Calculated properties

* Ag3InAl2Se6 (I-42d, no. 122): MACE-MPA-0 (machine-learned potential) bulk modulus 47 GPa
* InBiS2 (R-3m, no. 166): HSE06 (remark: doubtful: it includes the strain energy of another functional's geometry) formation energy per atom -0.4 eV/atom
* MgPbSSe (P-6m2, no. 187): LDA calculated lowest direct bandgap 0.810 eV
* MoSn2O6 (P42/mnm, no. 136): PET-OMat-S (machine-learned potential) bulk modulus 186 GPa
* CdH12TeO9 (R3, no. 146), P = 4.5 GPa: DSH calculated lowest direct bandgap 7.785 eV
* Cd3BeSeTe3 (P3m1): PET-OMat-S (machine-learned potential) c44 13.58 GPa, polycrystalline Poisson's ratio ν (Hill average) 0.329, isotropic aggregate V_P 3.359 km s⁻¹, speed of sound (shear waves, polycrystal) 1.696 km s⁻¹, Debye temperature from elastic constants 179.8 K
* Na5H4F (R-3m, no. 166), (0001) in-plane biaxial strain of +0.5%: PBEsol calculated energy band gap 3.4 eV
* SrO2 (C2/c): HSE06 (remark: doubtful: the differences between the cells may be largely numerical noise or rounding) electron effective mass 0.91 m0